First-principles data

Crystal, Symmetry, System, Method, Remark, Result
bare (110)-oriented tantalum surface, -, "surface Ta atom (bonded to 10 Ta, and to Cl of the adsorbate; level with the adsorbate-free surface's top heavy atom; one of 4 alike) beside the adsorbed product of the step HfCl4 → HfCl3* + Cl*, coverage 0.81 per nm²", r2SCAN ΔSCF on r2SCAN+rVV10 geometries, "its lab check passed, but had no case like this; the product may have lower forms", "Ta 4f7/2 binding energy (referenced to the Fermi level, calibrated to one measured line) 22.03 eV; binding energy offset of the tantalum 4f7/2 photoemission peak from the substrate's own peak 0.47 eV; Ta 4f7/2 initial-state shift vs. the substrate line 0.55 eV; final-state (screening) contribution to the Ta 4f7/2 binding energy shift from the substrate line -0.08 eV"
initial complex formed between Ni(CH3O)Cl and CH3OH in the gas phase before protolytic cleavage to Ni(CH3O)2 and HCl, -, triplet, PW6B95-D3(BJ)//ωB97X-D3(BJ), not checked against measurements, enthalpy change from the free reactants at 298 K -67.0 kJ mol⁻¹
cubic ZnS (F-43m) containing 1.6×10²¹ cm⁻³ substitutional Br on S sites (6.25% site fraction), -, "periodic array of neutral dopants, at the undoped r2SCAN lattice, no spin-orbit coupling", LAK on r2SCAN geometries, the same calculation in HSE06 missed its lab check, calculated shift in bandgap energy from the undoped to the doped crystal (host-like band edges) 0.007 eV
monoclinic ZrO2, P21/c, "Sc dopant on a Zr site, charge +1, spin 1, about C1 symmetry, nucleus: O with 3 Zr at 2.04 to 2.23 Å, 2.65 Å from the atom with the most spin", HSE, "a lower, rearranged state exists", principal component of A(¹⁷O) with the smallest absolute value -0.61 MHz; ¹⁷O HFC principal value Aii (second largest in magnitude) -1.43 MHz; largest-magnitude principal value of the ¹⁷O hyperfine tensor -19.4 MHz; core-polarisation term of the isotropic ¹⁷O HFCC 5.40 MHz
"AlN(10-10) fully covered with Al-OH and N-H groups (one OH per top Al, one H per top N)", -, "surface O atom (bonded to H and Al, and to Zr of the adsorbate; donating an H bond to O; level with the adsorbate-free surface's top heavy atom; one of 2 alike) beside intact adsorbed ZrCl4, coverage 1.08 per nm²", r2SCAN+rVV10, "the surface is metastable, as it has a lower form", r(O-H) 0.98 angstrom; r(O-Al) 1.77 angstrom; O–Zr(ads) bond length 2.26 angstrom; H-bond distance between its own H and the accepting O atom 1.93 angstrom
bare TiN(100), -, "ordered monolayer of the thiol C6HF5S (R-SH → RS* + ½ H2, R = pentafluorophenyl), 3.2 molecules per nm², 2 per cell", optB88-vdW on rev-vdW-DF2 geometries, this kind of calculation missed its lab check; such changes were mostly too negative; noisy by about 0.05 eV, ΔWF upon coating 2.25 eV
HfO2/SiO2 on strained Si0.75Ge0.25(001) lattice-matched in plane to Si, -, "added Al atom (bonded to 1 O at 1.70 Å, 1 Si at 2.37 Å and 1 Ge at 2.39 Å; 0.7 Å into the Si0.75Ge0.25 from the Si0.75Ge0.25/SiO2 interface at the channel's upper face) at a Si dangling bond (backed by one Ge, one O and one Si) with Al in place of the Si (charge 0; 0.7 Å into the Si0.75Ge0.25 from the Si0.75Ge0.25/SiO2 interface at the channel's upper face) in a stack", HSE, one small model of the interface; the alloy is an ordered stand-in, "aluminum partial atomic charge (IAO scheme, ground state) 0.73 e"
(10-10) BN surface, P63/mmc, "layered hexagonal structure, 17.3 Å slab, cut between atomic planes 1.44 Å apart, with B and N outermost on both sides, reconstructed in a cell of 2.50 × 13.05 Å, for the B atom 0.04 Å below the outermost atom", r2SCAN+rVV10, "the clean faces are a reconstruction, which may need heat to form; may depend on the slab's thickness; the slab may have begun to change phase, so it may depend on the thickness", q_Bader 2.27 e; minimum B-N distance 1.451 angstrom
the reaction MoOCl4* → MoCl4* + O* on Mo(110) precovered with 10.7 CO per nm², -, 1.12 nm² cell, harmonic transition-state theory on RPBE//rev-vdW-DF2, "it may split as it lands; a ligand has nearly left the adsorbed molecule; the layer rearranges into a higher form than its reference, and a lower one may exist; only an estimate, as no saddle converged", log10 of the backward rate constant in site⁻¹ s⁻¹ at 300 °C and unit coverages -3.6
shorted capacitor of polar (Pca21) ZrO2 (001) on Ti-ended TiN(111) and under Mo(110), -, "8 cation planes thick, rock-salt TiN and bcc Mo strained to fit the film, abrupt single-domain model, polarization counted from cubic fluorite, polarized away from the top interface, planes counted from the interface that the polarization points away from", r2SCAN+rVV10, not checked against measurements, LDOS at EF (cation plane 1) 0.10 per eV per cation; LDOS at EF (cation plane 2) 0.0077 per eV per cation; LDOS at EF (cation plane 3) 0.00051 per eV per cation; LDOS at EF (cation plane 4) 0.00021 per eV per cation; LDOS at EF (cation plane 5) 0.0011 per eV per cation; LDOS at EF (cation plane 6) 0.016 per eV per cation
a-Ga-Zn-O (cation ratio Ga:Zn = 1:2), -, "Zn atom (with a share of the trapped electrons; neighbours O at 1.86 and 2.18 Å; nearest metal Ga at 2.42 Å; 2.61 Å from the defect) at interstitial H (charge -1; as a hydroxyl; nearest metals Ga at 2.5 Å, Zn at 2.6 Å, Zn at 2.7 Å, Zn at 2.8 Å and Ga at 2.8 Å)", LAK ΔSCF on r2SCAN geometries, "not checked against measurements; a learned potential made the glass; metals trap two of the electrons, and in HSE06 such forms are almost never as stable as charge +1; without the cell's charged background, about 0.2 eV higher per unit of positive charge", Zn 2p binding energy relative to the average for zinc in the defect-free film 0.55 eV
α-quartz SiO2(0001) with 9.7 geminal silanols per nm², -, "band of the bend of OH bonded to Si (the lower in wavenumber of 2 such; 3 modes per cell), 1.4 nm² cell", rev-vdW-DF2, such values missed their lab check in r2SCAN+rVV10, intensity-weighted harmonic frequency ΣI_iω_i/ΣI_i 997 cm-1